DFT results

Crystal & Space group & Theory & Result & experimental value \\
\hline
Zn2PdF6 & P-31m, No. 162 & r²SCAN & frequency of the highest phonon mode 486 cm⁻¹; average phonon frequency ⟨ω⟩ 252 cm⁻¹; θD (from mean phonon frequency) 484 K; maximum phonon gap 0 cm⁻¹; energy of zero-point lattice vibrations 46.9 meV atom⁻¹; constant-volume specific heat capacity at 298 K 0.555 J/(g K) & - \\
MgB2C2 & Cmce, No. 64 & r²SCAN & frequency of the highest phonon mode 1302 cm⁻¹; highest zone-center longitudinal optical phonon frequency 1302 cm⁻¹; average phonon frequency ⟨ω⟩ 665 cm⁻¹; θD (from mean phonon frequency) 1276 K; maximum phonon gap 0 cm⁻¹; energy of zero-point lattice vibrations 123.7 meV atom⁻¹ & - \\
InAl3N4 & Cm, No. 8 & r²SCAN & frequency of the highest phonon mode 851 cm⁻¹; highest zone-center longitudinal optical phonon frequency 851 cm⁻¹; average phonon frequency ⟨ω⟩ 472 cm⁻¹; θD (from mean phonon frequency) 905 K; maximum phonon gap 26 cm⁻¹; energy of zero-point lattice vibrations 87.8 meV atom⁻¹ & - \\
Cu3Si & I4/mmm, No. 139 & r²SCAN & frequency of the highest phonon mode 302 cm⁻¹; average phonon frequency ⟨ω⟩ 187 cm⁻¹; θD (from mean phonon frequency) 358 K; maximum phonon gap 0 cm⁻¹; energy of zero-point lattice vibrations 34.7 meV atom⁻¹; constant-volume specific heat capacity at 298 K 0.424 J/(g K) & - \\
Na2Dy2B2TeO10 & P21/c, No. 14 & r²SCAN & frequency of the highest phonon mode 1469 cm⁻¹; highest zone-center longitudinal optical phonon frequency 1465 cm⁻¹; average phonon frequency ⟨ω⟩ 440 cm⁻¹; θD (from mean phonon frequency) 845 K; maximum phonon gap 212 cm⁻¹; energy of zero-point lattice vibrations 81.9 meV atom⁻¹ & - \\
CaCu5-type LaCu5 & P6/mmm & r²SCAN & frequency of the highest phonon mode 250 cm⁻¹; average phonon frequency ⟨ω⟩ 138 cm⁻¹; θD (from mean phonon frequency) 264 K; maximum phonon gap 0 cm⁻¹; energy of zero-point lattice vibrations 25.6 meV atom⁻¹; constant-volume specific heat capacity at 298 K 0.315 J/(g K) & Debye temperature = 258.9 K (Haucke compound, polycrystal, calorimetric, low-temperature calorimetry) \\
KBr & Pm-3m & r2SCAN+rVV10 & frequency of the highest phonon mode 162 cm⁻¹; highest zone-center longitudinal optical phonon frequency 162 cm⁻¹; average phonon frequency ⟨ω⟩ 92 cm⁻¹; θD (from mean phonon frequency) 176 K; maximum phonon gap 0 cm⁻¹; energy of zero-point lattice vibrations 17.1 meV atom⁻¹ & KBr (Fm-3m): Debye temperature = 172.8 K (from elastic constants); KBr (NaCl structure, Fm-3m): zone-centre LO phonon = 158 cm⁻¹ (298 K, IR reflectivity analysis) \\
MgGa2TeO6 & C2/c, No. 15 & r²SCAN & frequency of the highest phonon mode 792 cm⁻¹; highest zone-center longitudinal optical phonon frequency 791 cm⁻¹; average phonon frequency ⟨ω⟩ 370 cm⁻¹; θD (from mean phonon frequency) 709 K; maximum phonon gap 19 cm⁻¹; energy of zero-point lattice vibrations 68.8 meV atom⁻¹ & - \\
CdZnO2 & P3m1, No. 156 & r²SCAN & frequency of the highest phonon mode 578 cm⁻¹; highest zone-center longitudinal optical phonon frequency 571 cm⁻¹; average phonon frequency ⟨ω⟩ 282 cm⁻¹; θD (from mean phonon frequency) 541 K; maximum phonon gap 90 cm⁻¹; energy of zero-point lattice vibrations 52.4 meV atom⁻¹ & - \\
Nb2F5 & Im-3m & r²SCAN & frequency of the highest phonon mode 615 cm⁻¹; average phonon frequency ⟨ω⟩ 298 cm⁻¹; θD (from mean phonon frequency) 571 K; maximum phonon gap 49 cm⁻¹; energy of zero-point lattice vibrations 55.4 meV atom⁻¹; constant-volume specific heat capacity at 298 K 0.513 J/(g K) & - \\
Sr3Cu2Fe2O5S2 & I4/mmm, No. 139 & r²SCAN & frequency of the highest phonon mode 757 cm⁻¹; highest zone-center longitudinal optical phonon frequency 757 cm⁻¹; average phonon frequency ⟨ω⟩ 245 cm⁻¹; θD (from mean phonon frequency) 469 K; maximum phonon gap 74 cm⁻¹; energy of zero-point lattice vibrations 45.5 meV atom⁻¹ & - \\
GaVF6 & R-3, No. 148 & r2SCAN+U & frequency of the highest phonon mode 677 cm⁻¹; highest zone-center longitudinal optical phonon frequency 674 cm⁻¹; average phonon frequency ⟨ω⟩ 311 cm⁻¹; θD (from mean phonon frequency) 597 K; maximum phonon gap 32 cm⁻¹; energy of zero-point lattice vibrations 57.9 meV atom⁻¹ & - \\